First-principles data

rev-vdW-DF2 predicts that Zr3NbTe8 in R-3m has a density of states within about 0.4 eV of the Fermi energy of 0.456 states/eV per atom.
HSE gives the (001) ScGaAl surface in Pnma, orthorhombic (slab thickness = 7.9 Å) (remark: doubtful: it includes the strain energy of another functional's geometry) a surface energy σ of 1.38 J m-2.
GGA-PBEsol predicts that the (100) MgZn<sub>4</sub>S<sub>4</sub>Se surface in Imm2, orthorhombic (slab thickness = 7.7 Å) has a surface energy σ of 0.51 J m-2.
BEEF-vdW gives Zr<sub>4</sub>CoRu<sub>3</sub>Si<sub>4</sub> in P-1, triclinic a density of states within about 0.4 eV of the Fermi energy of 0.548 states/eV per atom.